When a surface Rh atom (bonded to 9 Rh, and to C of the adsorbate; 0.1 Å above the adsorbate-free surface's top heavy atom; one of 2 alike) beside the adsorbed product of the step Cu(acac)2 → Cu(acac)* + acac* on bare Rh(111) (coverage 1.01 per nm²) is calculated with r2SCAN ΔSCF on r2SCAN+rVV10 geometries (remark: its lab check passed, but had no case like this; the product may have lower forms), the core-level Rh 3d5/2 binding energy (from the Fermi level, calibrated to one measured line) is 306.97 eV, the core-level Rh 3d5/2 binding-energy shift (relative to the substrate's own line) is -0.25 eV, the initial-state part of the Rh 3d5/2 shift (relative to the substrate's own line) is -0.50 eV and the final-state (screening) part of the Rh 3d5/2 shift (relative to the substrate's own line) is 0.25 eV.